{"formula": "TlGeF3", "sg": "P1", "xc": "r²SCAN+rVV10", "elastic shear modulus [GPa]": 6, "Young modulus [GPa]": 15}